First-principles data

H atoms randomly occupying interstitial sites in W (space group Im-3m, #229) (12.0 for every 100 atomic sites of the perfect crystal) was studied in DFT-PBEsol, where its shortest distance from H to the nearest H equals 2.18 Å, its shortest distance from H to the nearest W equals 1.81 Å and its shortest distance from W to the nearest W equals 2.62 Å. H atoms randomly occupying interstitial sites in Al3Sc (space group Pm-3m, #221) (2.9 defects/100 lattice sites, MLIP-chosen starting site) was studied in DFT-PBEsol (remark: the interstitials may not be on their most stable site), where its shortest distance from H to the nearest H equals 2.34 Å, its shortest distance from H to the nearest Sc equals 1.91 Å, its shortest distance from H to the nearest Al equals 1.83 Å, its shortest distance from Sc to the nearest Sc equals 4.04 Å, its shortest distance from Sc to the nearest Al equals 2.80 Å and its shortest distance from Al to the nearest Al equals 2.71 Å.